Simulation summary

r2SCAN+rVV10 run on 4 Be_Zn in 16-formula-unit wurtzite ZnO, SG P1, 1 SQS cell, unstressed (remark: not checked against measurements; the wurtzite cell's phonons weren't tested) finished: mean bond length of Zn = 1.962 Å, effective coordination number of Zn = 4, mean bond length of Be = 1.685 Å, effective coordination number of Be = 4